DFT (r2SCAN) predicts that tetragonal Ba3 Lu2 O7 in I4/mmm (-1% (110) biaxial strain) (remark: without LO-TO splitting) has a top optical phonon of 557 cm-1.
rVV10 gives trigonal Cl1 H2 I3 Lu2 in P3m1 (remark: without LO-TO splitting) a top optical phonon of 985 cm-1.
DFT (PBEsol) gives monoclinic Cu1 F4 Mg1 in P2<sub>1</sub>/c (remark: without LO-TO splitting) a top optical phonon of 527 cm-1.
PET-MAD-S 1.6+D3(BJ) (machine-learned potential) predicts that tetragonal Ag1 Cu2 P1 Se4 in I-42m (remark: without LO-TO splitting) has a top optical phonon of 364 cm-1.
hybrid DFT (HSE06) gives rhombohedral Ca1 F6 Ge1 in R-3 (remark: without LO-TO splitting) a top optical phonon of 666 cm-1.
DFT (PBEsol) gives rhombohedral F6 Ir1 Sn1 in R-3 (remark: without LO-TO splitting) a top optical phonon of 508 cm-1.
DFT (r2SCAN) predicts that cubic ordered Sr<sub>0.75</sub>Ca<sub>0.25</sub>O in Pm-3m (remark: without LO-TO splitting) has a top optical phonon of 348 cm-1.
DFT (PBEsol) gives hexagonal Cd1 Co3 Ge2 in P6/mmm (remark: without LO-TO splitting) a top optical phonon of 320 cm-1.